Relaxed structures from a DFT study of interstitial Li in Al7BN8 (Cm)

They can include metastable forms and reference structures, such as a clean host or a free molecule. Learned potentials proposed many of the starting structures, and made any amorphous part.

A periodic cell (Al42B6LiN48, atomic moments summing to 0.5 μB), relaxed in r2SCAN with forces of up to 0.17 eV/Å left:
97
Lattice="9.7657 0 0.0055 4.8829 -9.1373 0.0027 -0.0177 0 -10.5579" pbc="T T T"
Al -0.001 -0.014 -10.555
N 3.053 -0.005 -10.554
N 8.017 -3.103 -10.514
Al 9.878 -3.068 -10.542
Al 4.915 -0.031 -10.507
N 5.477 -7.642 -9.663
Al 7.357 -7.642 -9.653
N 10.358 -7.619 -9.658
Al 12.236 -7.597 -9.687
Al 2.49 -4.604 -9.683
N 5.487 -4.553 -9.657
N 10.381 -4.612 -9.653
Al 2.47 -1.508 -9.653
N 10.361 -1.514 -9.652
Al 7.369 -4.571 -9.637
N 5.434 -1.569 -9.612
Al 7.321 -1.622 -9.647
Al 4.944 -7.604 -7.884
Al 9.836 -7.63 -7.871
N 12.797 -7.505 -7.851
N 3.031 -4.679 -7.857
Al 4.946 -4.579 -7.884
Al 9.829 -4.565 -7.878
Al 9.819 -1.546 -7.872
N 7.916 -7.747 -7.818
N 7.915 -4.451 -7.803
N 7.902 -1.671 -7.803
Al 4.931 -1.52 -7.841
N 3.019 -1.397 -7.814
N 0.814 -0.009 -7.052
N 5.545 -6.089 -7.038
Al 7.383 -6.097 -6.994
N 10.583 -6.091 -7.049
B 12.224 -6.06 -7.049
Al 2.49 -3.052 -7.008
N 5.697 -3.054 -7.02
B 7.33 -3.05 -7.001
N 10.414 -3.054 -7.009
B 2.454 -0.015 -7.026
N 5.546 -0.003 -7.006
Al 7.386 -0.004 -7.002
N 12.744 -6.044 -5.538
N 7.851 -3.044 -5.397
N 3.01 -0.019 -5.44
Al 5.025 -9.128 -5.287
N 12.906 -9.117 -5.254
Al 4.878 -6.094 -5.325
N 8.052 -6.075 -5.28
Al 9.918 -6.085 -5.28
Al 5.01 -3.054 -5.269
Al 9.752 -3.053 -5.293
N 3.135 -3.038 -5.284
Al 4.902 -0.008 -5.289
N 5.618 -7.582 -4.48
Al 12.297 -7.54 -4.467
Al 7.463 -7.594 -4.427
N 10.408 -7.641 -4.365
N 5.485 -4.61 -4.371
Al 7.376 -4.609 -4.368
Al 2.508 -4.534 -4.395
N 10.393 -4.542 -4.371
Al 2.482 -1.55 -4.405
N 5.486 -1.506 -4.353
Al 7.364 -1.482 -4.367
N 10.362 -1.547 -4.379
N 13.098 -7.129 -2.888
Al 5.146 -7.426 -2.727
Al 9.886 -7.639 -2.576
Al 4.913 -4.568 -2.602
Al 9.85 -4.584 -2.593
Al 4.873 -1.583 -2.596
Al 9.852 -1.531 -2.599
N 7.948 -7.506 -2.55
N 7.945 -4.701 -2.52
N 3.006 -4.306 -2.531
N 2.974 -1.61 -2.547
N 7.906 -1.461 -2.503
Li 13.199 -8.709 -1.994
N 5.447 -9.056 -1.782
Al 12.297 -5.966 -1.768
B 2.441 -3.017 -1.757
Al 7.341 -9.108 -1.731
N 10.454 -6.104 -1.733
N 5.8 -6.022 -1.729
B 7.381 -6.034 -1.711
N 5.504 -3.077 -1.737
Al 7.348 -3.089 -1.667
N 10.572 -3.034 -1.741
N 5.643 -0.104 -1.692
B 7.005 -0.754 -1.306
N 7.898 -6.103 -0.121
N 2.972 -3.038 -0.138
N 7.859 -0.068 -0.102
Al 5.022 -6.095 -0.009
Al 9.787 -6.108 -0.014
N 12.909 -6.101 -0.026
Al 4.866 -3.058 -0.011

A periodic cell (Al42B6LiN48, charge -3), relaxed in r2SCAN with forces of up to 0.28 eV/Å left:
97
Lattice="9.7657 0 0.0055 4.8829 -9.1373 0.0027 -0.0177 0 -10.5579" pbc="T T T"
Al 4.868 -9.122 -10.532
N 7.964 -9.083 -10.462
Al 4.954 -6.132 -10.496
Al 4.878 -3.057 -10.537
N 7.952 -3.121 -10.515
Al 9.841 -3.036 -10.522
Al 4.956 -0.008 -10.509
Al 12.236 -7.589 -9.68
Al 2.468 -4.583 -9.685
N 5.536 -4.579 -9.654
N 10.348 -4.58 -9.652
N 5.5 -7.637 -9.601
N 10.361 -7.6 -9.648
N 5.469 -1.553 -9.611
Al 7.353 -1.591 -9.599
Al 2.467 -1.459 -9.576
N 10.344 -1.494 -9.606
Al 7.423 -7.494 -9.478
Al 7.469 -4.732 -9.424
Al 9.751 -7.584 -7.868
N 12.802 -7.482 -7.861
N 3.043 -4.678 -7.87
Al 4.974 -4.571 -7.851
Al 9.764 -4.578 -7.862
Al 4.962 -7.598 -7.824
N 7.902 -1.561 -7.775
Al 4.928 -1.488 -7.827
Al 9.81 -1.537 -7.823
N 3.02 -1.449 -7.747
N 7.872 -7.94 -7.646
N 7.885 -4.212 -7.647
Al 7.429 -6.083 -7.118
B 12.226 -6.086 -7.071
N 10.407 -9.099 -6.983
Al 12.249 -9.058 -6.962
N 5.552 -6.08 -6.972
N 10.571 -6.085 -7.041
Al 2.493 -3.1 -6.952
N 10.418 -3.062 -6.989
N 5.67 -2.997 -6.997
N 0.789 -0.031 -6.978
B 7.355 -2.936 -6.94
B 2.457 -0.069 -6.931
N 12.731 -6.082 -5.609
N 7.871 -2.924 -5.401
Al 9.77 -9.113 -5.252
N 8.023 -6.063 -5.286
Al 9.91 -6.069 -5.263
Al 9.774 -3.047 -5.258
N 2.986 -0.05 -5.333
Al 4.986 -9.136 -5.238
N 12.88 -9.047 -5.219
Al 4.838 -6.075 -5.231
N 3.131 -3.086 -5.212
Al 5.002 -3.023 -5.247
N 5.511 -7.605 -4.366
Al 7.372 -7.579 -4.414
N 5.538 -4.553 -4.385
Al 7.412 -4.506 -4.41
N 10.444 -4.541 -4.373
N 10.386 -7.612 -4.342
Al 12.315 -7.472 -4.29
Al 2.576 -4.672 -4.295
Al 2.492 -1.589 -4.322
N 5.492 -1.48 -4.326
N 10.371 -1.543 -4.326
Al 7.376 -1.415 -4.347
Al 4.823 -4.652 -2.669
N 8.052 -4.265 -2.713
Al 4.804 -7.57 -2.63
Al 9.88 -7.599 -2.561
Al 9.867 -4.491 -2.602
Al 9.83 -1.466 -2.556
N 7.917 -7.589 -2.549
N 3.035 -1.607 -2.475
Al 4.938 -1.567 -2.55
N 7.92 -1.278 -2.503
N 12.702 -7.875 -2.393
N 2.979 -4.214 -2.387
Al 12.319 -6.048 -1.87
Al 7.443 -2.853 -1.758
N 5.516 -9.078 -1.71
N 5.747 -6.188 -1.712
N 10.428 -6.048 -1.739
N 5.568 -3.119 -1.715
B 2.454 -2.958 -1.656
N 10.585 -2.961 -1.686
N 5.657 -0.035 -1.697
B 7.329 -0.012 -1.681
B 7.249 -6.595 -1.631
Al 2.473 -0.031 -1.649
Li 6.801 -4.727 -1.104
N 7.87 -6.155 -0.376
N 2.996 -2.984 -0.052
N 7.864 -0.045 -0.07
Al 9.746 -6.096 -0.011
N 12.884 -6.083 -0.032

A periodic cell (Al42B6LiN48, charge +1), relaxed in r2SCAN with forces of up to 0.19 eV/Å left:
97
Lattice="9.7657 0 0.0055 4.8829 -9.1373 0.0027 -0.0177 0 -10.5579" pbc="T T T"
Al 4.926 -6.144 -10.499
N 3.096 -0.04 -10.53
Al 4.977 -0.017 -10.547
N 10.333 -7.601 -9.651
Al 12.214 -7.6 -9.655
N 5.507 -4.578 -9.681
N 10.311 -4.619 -9.656
Al 12.205 -4.616 -9.656
N 5.467 -1.563 -9.655
Al 7.344 -1.561 -9.662
N 10.342 -1.527 -9.651
N 5.459 -7.677 -9.632
Al 7.333 -7.723 -9.589
Al 7.388 -4.534 -9.55
Al 2.459 -1.53 -9.641
Al 4.917 -7.622 -7.857
Al 9.814 -7.636 -7.862
Al 4.931 -4.593 -7.881
Al 9.83 -4.577 -7.855
Al 4.926 -1.52 -7.875
Al 9.81 -1.548 -7.871
N 7.897 -7.756 -7.781
N 12.771 -7.495 -7.82
N 3.012 -4.706 -7.833
N 7.919 -4.469 -7.78
N 7.893 -1.654 -7.834
N 3.011 -1.407 -7.807
N 5.682 -3.055 -7.051
N 5.522 -6.104 -7.016
Al 7.363 -6.108 -6.958
N 10.568 -6.109 -7.025
B 12.198 -6.112 -7.009
Al 2.482 -3.059 -6.998
N 10.411 -3.055 -7.018
B 7.319 -3.021 -7.005
N 0.799 -0.013 -7.03
B 2.426 -0.019 -6.998
N 5.515 -0.013 -7.008
Al 7.355 -0.005 -7.008
N 7.84 -3.01 -5.484
N 12.733 -6.107 -5.425
N 2.955 -0.009 -5.398
N 12.883 -9.122 -5.287
Al 4.861 -6.102 -5.3
Al 9.874 -6.093 -5.262
N 3.132 -3.052 -5.28
Al 5.002 -3.052 -5.289
Al 9.744 -3.057 -5.303
Al 0.107 -0.01 -5.28
Al 4.855 -0.011 -5.29
N 7.992 -6.086 -5.224
N 5.469 -7.599 -4.363
Al 7.342 -7.591 -4.371
N 10.338 -7.648 -4.36
Al 12.226 -7.644 -4.392
N 5.483 -4.605 -4.388
Al 2.489 -4.549 -4.412
Al 7.376 -4.526 -4.405
N 10.399 -4.548 -4.403
Al 2.475 -1.576 -4.392
N 10.358 -1.559 -4.377
N 5.487 -1.511 -4.372
Al 7.367 -1.473 -4.414
N 8.01 -4.252 -2.716
Al 4.888 -7.676 -2.61
Al 9.832 -7.61 -2.581
Al 4.916 -4.561 -2.647
Al 9.818 -4.51 -2.639
Al 4.948 -1.555 -2.599
Al 9.839 -1.512 -2.607
N 7.923 -1.224 -2.565
N 12.759 -7.699 -2.534
N 7.881 -7.579 -2.476
N 3.032 -4.457 -2.547
N 3.041 -1.695 -2.539
B 12.208 -9.087 -1.756
N 10.371 -6.06 -1.756
Al 7.437 -2.793 -1.799
N 5.725 -6.185 -1.714
Al 12.221 -6.071 -1.723
N 5.575 -3.084 -1.724
B 2.447 -3.049 -1.727
N 10.611 -3.031 -1.745
Al 2.477 -0.12 -1.689
N 0.645 -0.013 -1.724
N 5.679 -0.004 -1.749
B 7.203 -6.62 -1.535
Li 6.797 -4.691 -1.149
N 7.817 -6.185 -0.153
N 2.975 -3.073 -0.13
N 7.844 -0.003 -0.138
Al 9.746 -6.118 -0.035
N 12.86 -6.104 0.008
Al 4.866 -3.055 -0.006
N 7.977 -3.077 -0.024
Al 9.876 -3.066 -0.008
Al 9.739 -0.029 -0.004

A periodic cell (Al42B6LiN48, charge +1), relaxed in r2SCAN with forces of up to 0.17 eV/Å left:
97
Lattice="9.7657 0 0.0055 4.8829 -9.1373 0.0027 -0.0177 0 -10.5579" pbc="T T T"
N 7.975 -9.107 -10.517
Al 9.871 -9.123 -10.504
Al 9.743 -6.076 -10.52
N 12.852 -6.081 -10.492
Al 4.934 -6.024 -10.472
Al 4.857 -3.022 -10.523
N 7.998 -3.033 -10.497
Al 9.874 -3.036 -10.495
Al 9.716 -0.008 -10.508
N 5.527 -7.61 -9.645
N 10.338 -7.576 -9.59
Al 12.223 -7.577 -9.603
Al 2.464 -4.581 -9.608
N 10.354 -4.582 -9.599
N 5.473 -4.51 -9.595
Al 7.355 -4.518 -9.598
Al 2.469 -1.479 -9.613
N 5.467 -1.526 -9.603
Al 7.348 -1.546 -9.605
N 10.356 -1.484 -9.602
Al 7.452 -7.643 -9.483
Al 4.947 -7.589 -7.845
Al 9.854 -7.609 -7.792
N 12.795 -7.483 -7.777
N 3.025 -4.681 -7.772
Al 4.941 -4.559 -7.816
Al 9.826 -4.54 -7.817
N 7.911 -4.434 -7.759
N 7.908 -1.643 -7.768
Al 4.945 -1.496 -7.819
Al 9.823 -1.523 -7.82
N 3.026 -1.38 -7.771
N 7.936 -7.73 -7.702
N 5.699 -9.118 -6.996
N 10.424 -9.128 -6.953
N 5.533 -6.08 -6.974
N 10.585 -6.07 -6.976
B 12.211 -6.063 -6.96
Al 2.488 -3.034 -6.953
N 5.695 -3.031 -6.982
B 7.323 -3.033 -6.967
N 10.414 -3.028 -6.956
Al 12.262 -9.132 -6.949
Al 7.372 -6.068 -6.925
B 2.446 0 -6.947
N 12.737 -6.081 -5.37
N 7.857 -3.036 -5.366
N 2.97 -0.002 -5.362
Al 4.868 -6.078 -5.258
Al 5.005 -9.126 -5.241
Al 9.756 -9.132 -5.242
N 12.898 -9.124 -5.225
N 8.01 -6.076 -5.205
Al 9.886 -6.075 -5.218
N 3.134 -3.041 -5.233
Al 5.009 -3.033 -5.228
Al 9.755 -3.03 -5.239
Al 12.239 -7.637 -4.352
Al 2.487 -1.56 -4.356
N 5.489 -7.577 -4.344
Al 7.369 -7.576 -4.339
N 10.362 -7.629 -4.323
N 5.488 -4.584 -4.324
Al 7.367 -4.582 -4.342
Al 2.488 -4.528 -4.347
N 10.374 -4.528 -4.322
N 5.501 -1.488 -4.326
Al 7.38 -1.478 -4.343
N 10.375 -1.528 -4.319
Al 4.888 -7.617 -2.61
Al 4.933 -4.543 -2.555
Al 4.979 -1.541 -2.557
N 12.771 -7.735 -2.494
Al 9.83 -7.592 -2.546
N 7.904 -7.501 -2.481
N 7.921 -4.678 -2.484
Al 9.852 -4.558 -2.549
N 3.021 -4.445 -2.49
N 3.058 -1.701 -2.519
Al 9.838 -1.487 -2.544
N 7.922 -1.379 -2.485
N 5.575 -9.088 -1.678
N 10.574 -9.129 -1.704
B 12.208 -9.134 -1.689
N 5.683 -6.077 -1.704
N 10.41 -6.077 -1.68
Al 12.249 -6.086 -1.668
B 7.38 -5.971 -1.732
B 2.453 -3.064 -1.691
N 5.544 -3.047 -1.681
Al 7.381 -3.02 -1.66
N 10.585 -3.024 -1.697
Al 2.568 -0.114 -1.731
Li 6.499 -7.529 -0.856
N 12.733 -9.125 -0.085
N 7.857 -6.085 -0.075
N 2.976 -3.033 -0.093

A periodic cell (Al42B6LiN48, charge -1), relaxed in r2SCAN with forces of up to 0.27 eV/Å left:
97
Lattice="9.7657 0 0.0055 4.8829 -9.1373 0.0027 -0.0177 0 -10.5579" pbc="T T T"
N 7.979 -9.101 -10.512
Al 9.849 -9.091 -10.538
Al 4.963 -6.135 -10.541
Al 9.717 -6.069 -10.515
N 12.859 -6.122 -10.509
Al 9.921 -3.042 -10.539
Al 9.716 -0.019 -10.514
N 5.378 -4.587 -9.68
N 5.379 -1.502 -9.68
N 5.46 -7.654 -9.605
Al 7.341 -7.617 -9.619
N 10.343 -7.57 -9.602
Al 12.223 -7.609 -9.617
Al 2.492 -4.609 -9.647
N 10.39 -4.58 -9.612
Al 7.285 -4.394 -9.645
Al 7.285 -1.696 -9.64
Al 2.496 -1.478 -9.648
N 10.395 -1.506 -9.614
B 6.983 -3.052 -8.01
Al 4.886 -4.596 -7.893
Al 4.89 -1.489 -7.892
N 7.9 -7.744 -7.77
Al 4.934 -7.598 -7.833
Al 9.816 -7.624 -7.831
N 12.784 -7.479 -7.768
N 2.983 -4.693 -7.782
Al 9.846 -4.573 -7.842
N 7.942 -4.499 -7.832
N 7.949 -1.578 -7.838
Al 9.852 -1.509 -7.845
N 2.986 -1.395 -7.78
N 5.656 -3.043 -7.111
N 5.705 -9.119 -6.984
B 7.331 -9.122 -6.979
N 5.536 -6.072 -6.996
Al 7.381 -6.076 -6.966
N 10.585 -6.1 -6.983
B 12.213 -6.104 -6.975
N 5.533 -0.011 -6.994
Al 7.379 -0.009 -6.968
Al 2.461 -3.043 -6.944
N 10.337 -3.041 -6.875
Li 8.176 -3.02 -6.518
N 7.897 -9.124 -5.388
N 12.781 -6.1 -5.386
Al 9.789 -9.132 -5.265
Al 4.906 -6.09 -5.27
Al 5.08 -3.042 -5.285
N 8.03 -6.079 -5.227
Al 9.914 -6.086 -5.226
N 3.172 -3.043 -5.242
Al 0.149 0 -5.229
N 8.03 -0.01 -5.229
Al 9.905 -3.044 -5.022
N 8.098 -3.043 -4.711
N 5.517 -7.581 -4.341
Al 7.401 -7.588 -4.342
N 10.399 -7.641 -4.338
Al 12.282 -7.638 -4.342
Al 2.578 -4.557 -4.334
N 5.519 -4.591 -4.348
N 10.492 -4.61 -4.279
Al 2.578 -1.53 -4.333
N 5.518 -1.493 -4.346
N 10.492 -1.477 -4.278
Al 7.408 -4.638 -4.229
Al 7.407 -1.449 -4.228
Al 4.965 -7.621 -2.559
Al 9.849 -7.601 -2.557
Al 4.985 -4.561 -2.556
Al 4.982 -1.525 -2.554
N 12.822 -7.706 -2.506
N 7.94 -7.517 -2.504
Al 9.844 -4.599 -2.537
N 3.08 -4.444 -2.487
N 3.078 -1.645 -2.486
Al 9.846 -1.485 -2.535
N 7.925 -4.792 -2.431
N 7.926 -1.295 -2.429
Al 7.428 -3.044 -1.76
N 5.545 -9.122 -1.669
Al 7.385 -9.133 -1.679
N 10.592 -9.12 -1.716
N 5.71 -6.101 -1.718
N 10.428 -6.098 -1.667
Al 12.268 -6.092 -1.678
B 2.476 -3.045 -1.717
N 5.58 -3.042 -1.715
N 10.619 -3.043 -1.743
B 7.353 -6.078 -1.646
B 7.352 -0.011 -1.646
N 7.836 -6.067 -0.074
N 2.973 -3.045 -0.123
N 8.114 -3.044 -0.098
N 7.835 -0.021 -0.075
Al 4.862 -3.043 -0.007

A periodic cell (Al105B15LiN120, charge -1), relaxed in r2SCAN:
241
Lattice="9.7746 -9.1373 5.2844 -9.7746 -9.1373 -5.2844 4.8652 -9.1373 -10.5552" pbc="T T T"
Al -4.828 -16.731 -13.157
Al 0.053 -19.767 -13.135
N -1.864 -19.656 -13.086
N -1.867 -16.864 -13.082
Al 0.049 -16.751 -13.141
Al 0.049 -13.694 -13.143
N 0.778 -21.278 -12.28
B -2.449 -18.27 -12.29
N 0.636 -18.253 -12.27
N -4.241 -15.221 -12.289
Al -2.399 -15.211 -12.265
N 0.803 -15.226 -12.296
N -1.921 -12.138 -10.776
N -1.926 -18.27 -10.692
N 2.977 -15.23 -10.678
N 3.12 -24.362 -10.59
N 2.954 -21.258 -10.614
Al -0.026 -18.259 -10.557
Al -4.906 -15.224 -10.58
Al -0.02 -12.185 -10.564
Al 0.112 -21.303 -10.533
N 3.111 -18.248 -10.524
N -1.771 -15.205 -10.522
Al 0.115 -15.211 -10.534
N 3.137 -12.19 -10.528
Al 2.488 -22.87 -9.683
N -4.301 -16.729 -9.658
Al -2.427 -16.724 -9.689
N -4.276 -13.727 -9.673
N 0.643 -13.675 -9.666
Al -2.383 -13.643 -9.693
N 5.486 -25.911 -9.644
N 5.479 -22.812 -9.649
N 5.483 -19.811 -9.643
N 0.584 -19.749 -9.627
Al 2.47 -19.73 -9.617
N 0.582 -16.763 -9.627
Al 2.471 -16.764 -9.635
N 5.489 -16.722 -9.63
Al 2.501 -13.677 -9.646
N 5.498 -13.73 -9.633
N 0.594 -10.69 -9.636
Al 2.483 -10.709 -9.629
N 5.505 -10.635 -9.64
N -1.742 -13.332 -8.021
Al 4.944 -22.846 -7.874
Al 0.066 -19.8 -7.85
Al 4.944 -19.77 -7.865
Al 9.824 -19.816 -7.853
Al 4.943 -16.75 -7.851
Al -4.822 -13.693 -7.919
Al 4.953 -13.689 -7.854
Al 0.063 -13.629 -7.895
Al -4.814 -10.671 -7.862
Al 4.957 -10.669 -7.865
Al 0.089 -10.615 -7.863
N 3.027 -22.963 -7.816
N 7.909 -22.715 -7.818
N 7.905 -19.905 -7.829
N 3.023 -19.645 -7.783
N 3.018 -16.857 -7.79
N -1.894 -16.761 -7.842
Al 0.065 -16.727 -7.845
Al 9.863 -16.75 -7.839
N 7.929 -16.615 -7.8
N 7.939 -13.817 -7.807
N 3.037 -13.573 -7.796
N -6.723 -10.787 -7.802
N 3.042 -10.778 -7.791
N -1.83 -10.34 -7.823
N 3.031 -7.47 -7.815
N 0.656 -21.312 -6.992
Al 2.496 -21.313 -6.991
N 5.687 -21.307 -7.035
B 7.333 -21.286 -7.023
N 10.415 -21.329 -6.994
N 0.806 -18.262 -7.004
B 2.445 -18.265 -6.982
N 5.538 -18.264 -6.993
Al 7.384 -18.26 -6.992
N 10.565 -18.311 -6.993
N -4.071 -15.314 -7.048
N 0.609 -15.183 -7.011
Al 2.46 -15.205 -6.977
N 5.708 -15.22 -7.012
B 7.348 -15.221 -6.997
N 10.45 -15.224 -7.006
B -7.305 -12.176 -6.997
N -4.181 -12.203 -7.004
B 2.455 -12.156 -6.982
N 5.546 -12.176 -6.992
Al 7.391 -12.176 -6.983
N 0.85 -12.139 -7.006
Al -2.317 -11.915 -7.045
N -4.067 -9.122 -7.026
B -2.418 -9.068 -7.027
N 0.663 -9.104 -6.996
Al 2.501 -9.119 -6.995
N 5.693 -9.13 -7.022
B -2.55 -15.762 -6.928
Li -2.902 -13.849 -6.39
N -1.934 -15.318 -5.687
N 2.985 -18.269 -5.392
N 7.877 -15.213 -5.407
N -6.759 -12.185 -5.407
N 2.987 -12.176 -5.39
N -1.909 -9.136 -5.402
N 2.972 -6.085 -5.406
N 3.131 -21.315 -5.26
Al 5.009 -21.308 -5.276
Al 4.884 -18.266 -5.273
N 8.015 -18.251 -5.265
Al 9.893 -18.274 -5.252
N 12.743 -18.315 -5.338
Al -0.065 -15.236 -5.263
N 3.121 -15.22 -5.256
Al 5.001 -15.221 -5.258
Al 9.788 -15.218 -5.297
N -1.791 -12.258 -5.268
Al -4.853 -12.189 -5.273
Al 0.1 -12.189 -5.269
Al 4.88 -12.182 -5.276
N -6.624 -9.13 -5.265
Al -4.745 -9.13 -5.265
Al -0.013 -9.129 -5.284
N 3.121 -9.135 -5.261
Al 4.995 -9.144 -5.271
Al 0.122 -6.082 -5.264
Al 0.106 -18.272 -5.244
N 8.008 -12.171 -5.249
N 0.614 -19.823 -4.356
Al 2.492 -19.823 -4.366
N 5.505 -19.774 -4.355
Al 7.39 -19.746 -4.39
N 5.502 -16.765 -4.358
Al 7.386 -16.759 -4.372
N 0.614 -16.735 -4.368
Al 2.483 -16.714 -4.364
N 10.382 -16.719 -4.363
Al 12.267 -16.714 -4.398
N -4.209 -13.71 -4.394
N 0.591 -13.72 -4.371
Al 2.471 -13.731 -4.367
N 5.501 -13.678 -4.356
Al 7.382 -13.67 -4.368
N 10.378 -13.719 -4.36
N -4.268 -10.682 -4.362
N 5.491 -10.679 -4.354
Al 7.37 -10.687 -4.361
Al -7.257 -10.623 -4.379
N 0.59 -10.634 -4.367
Al 2.474 -10.629 -4.373
Al -7.274 -7.639 -4.378
N -4.267 -7.584 -4.361
Al -2.387 -7.58 -4.368
N 0.603 -7.63 -4.362
Al 2.478 -7.642 -4.383
N 0.611 -4.54 -4.356
Al 2.49 -4.532 -4.376
Al -2.383 -10.727 -4.349
Al -2.325 -16.663 -4.229
Al -2.281 -13.854 -4.146
Al 0.015 -16.739 -2.591
Al 4.956 -16.729 -2.581
Al 9.846 -16.737 -2.587
Al -4.765 -13.707 -2.59
Al 0.013 -13.718 -2.584
Al 4.949 -13.718 -2.582
Al 9.847 -13.683 -2.583
Al 0.063 -10.671 -2.579
Al 4.937 -10.667 -2.58
Al 4.902 -7.685 -2.612
Al 0.071 -7.6 -2.581
Al 0.075 -4.574 -2.576
N 7.928 -16.813 -2.523
N 3.048 -16.622 -2.526
N 3.039 -13.827 -2.531
N 7.928 -13.57 -2.517
N 7.922 -10.815 -2.511
N -1.844 -10.71 -2.512
N 3.025 -10.537 -2.529
N 3.016 -7.746 -2.535
N -1.844 -7.467 -2.522
N -1.841 -4.705 -2.517
N 3.056 -4.454 -2.529
N -1.871 -13.361 -2.362
Al -2.313 -15.239 -1.862
N 0.666 -18.266 -1.724
Al 2.5 -18.262 -1.706
N 0.842 -15.227 -1.735
B 2.451 -15.228 -1.724
N 5.545 -15.22 -1.711
Al 7.384 -15.2 -1.697
N 10.593 -15.212 -1.736
B 12.222 -15.216 -1.733
N 0.652 -12.187 -1.723
Al 2.484 -12.191 -1.711
N 5.705 -12.189 -1.737
B 7.343 -12.194 -1.72
B -2.42 -12.115 -1.668
N 5.53 -9.159 -1.716
Al 7.368 -9.238 -1.652
Al -2.387 -9.1 -1.7
N 0.82 -9.134 -1.736
B 2.443 -9.143 -1.718
B -2.421 -6.088 -1.728
N 0.666 -6.088 -1.717
Al 2.503 -6.096 -1.707
Al -2.385 -3.07 -1.694
N 0.847 -3.048 -1.732
N 2.991 -15.227 -0.122
N 7.867 -12.177 -0.115
N 2.99 -9.13 -0.13
Al 0.125 -15.226 0.004
Al 4.885 -15.226 0.004
N 8.022 -15.219 0.028
Al -0.014 -12.171 -0.006
N 3.138 -12.181 0.011
Al 5.017 -12.183 0.023
Al 9.765 -12.177 0.009
Al 0.123 -9.128 0.022
Al 4.899 -9.138 0.017
Al 0.008 -6.09 0.003
N 3.143 -6.093 0.018
Al 0.144 -3.044 0.023
N 8.007 -9.105 0.067
Al 5.003 -6.132 0.059
Al 2.494 -13.673 0.898
N 5.505 -13.729 0.922
Al 7.383 -13.73 0.923
Al 2.497 -10.685 0.894
N 5.503 -10.641 0.925
Al 7.386 -10.614 0.949
N 5.526 -7.652 0.936
Al 2.505 -7.584 0.919
Al 2.512 -4.596 0.915
Al 9.85 -10.649 2.711
N 7.943 -10.608 2.775
N 7.906 -7.948 2.89
B 7.363 -9.188 3.6
Al 9.773 -9.139 5.278
